{"compound": "O vacancy holding one H in amorphous In-La oxide (In:La = 5:1)", "method": "HISS", "remark": "a learned potential made the glass; not checked against measurements; leaves out levels buried in the valence band; some of its traps are shallow in r2SCAN, and may ionise in a larger cell", "standard deviation over sites of the occupied Kohn-Sham defect level, charge -1 [eV]": 0.59}
{"compound": "H interstitial in amorphous In-Sc-O (In:Sc = 5:1)", "method": "r²SCAN", "remark": "a learned potential made the glass; not checked against measurements; leaves out levels buried in the valence band; some of its traps are shallow in r2SCAN, and may ionise in a larger cell", "site standard deviation of the occupied KS defect level for hydroxyl plus two trapped electrons at charge -1 [eV]": 0.23}
{"compound": "O vacancy holding one H in amorphous Ga-Zn oxide (Ga:Zn = 5:1)", "method": "HISS", "remark": "a learned potential made the glass; not checked against measurements; leaves out levels buried in the valence band", "standard deviation over sites of the occupied Kohn-Sham defect level, charge -1 [eV]": 0.27}
{"compound": "V_O in amorphous In-Mg-O (In:Mg = 5:1 at. ratio)", "method": "HISS", "remark": "a learned potential made the glass; leaves out levels buried in the valence band; some of its traps are shallow in r2SCAN, and may ionise in a larger cell", "standard deviation over sites of the occupied Kohn-Sham defect level, charge 0 [eV]": 0.45}